At the hybrid DFT (HSE06) level, a Si dangling orbital (•Si≡Ge2Si) in the near-interface region of HfO2/SiO2 on (001)-oriented Si0.75Ge0.25 strained to the Si lattice (0.6 Å into the Si0.75Ge0.25 from interface 4, the lower (001) face of Si0.75Ge0.25 against SiO2, total charge 0, reaction: Si• + HCl → Si-Cl + H) (remark: one path at one site in one model; not checked against measurements) shows a ΔE(∞), reactants and products each at infinite separation of 1.52 eV.
At the PBEsol on HSE06 geometries level, a nearest-neighbor V(O)–N(O) pair in B1 magnesia (charge 0, spin 1/2, about C2v symmetry, nucleus: O with 6 Mg at 2.09 to 2.14 Å, 2.09 Å from the atom with the most spin) shows an isotropic ¹⁷O hyperfine constant A_iso of -17.7 MHz, an anisotropic ¹⁷O hyperfine coupling constant b (A∥ = a + 2b) of -3.07 MHz, a nuclear quadrupole coupling constant of ¹⁷O of -0.51 MHz and a spin-up minus spin-down electron count in the atom's Voronoi cell of 0.022 electrons.